DFT results

TASK gives interstitial Cu near the interface of amorphous HfO2 on amorphous In3GaZn2O8 (0.5 Å into the amorphous In3GaZn2O8 from interface 2, bonded to 4 O + 1 Zn at charge +3, bonded to 2 O + 1 Zn at charge +1) (remark: one site in one model; includes a wider rearrangement of the stack; not converged with the cell's size) an effective U for charge state +2 of 1.25 eV.